{"compound": "gaseous ReO2", "system": "name: rhenium dioxide", "method": "binary-encounter-Bethe (BEB) theory on G0W0 levels//ωB97X-D3(BJ)", "remark": "not checked against measurements", "σ_max (total electron-impact ionization) [Å²]": 8.15, "peak position of the electron-impact ionization cross section [eV]": 86}